| compound | case | method | remark | activation energy for reaction out of the adsorbed state from the Arrhenius equation at 400 °C [eV] | log10(k/s⁻¹) from the adsorbed state at 400 °C | log k_b (base 10, backward reaction, s⁻¹) at 400 °C | log10 γ (γ = reaction probability per collision) at 400 °C |
|---|---|---|---|---|---|---|---|
| amorphous SiO2 with 4.1 OH/nm² | reaction O-[C3H9Si]* + MoOF4 → O-MoOF3* + [C3H9Si]F at a full inhibitor layer of (dimethylamino)trimethylsilane (bound by SiMe3(NMe2) + H* → SiC3H9* + C2H7N; 2.8 per nm²), supercell area 1.45 nm², p_gas = 10 Pa | transition-state theory on ωB97M-V//r2SCAN+rVV10 | not checked against measurements; an unconfirmed saddle; one patch of a glass that a learned potential made; the slab has a lower form; with estimated vibrations | 1.00 | 3.8 | 2.3 | -9.5 |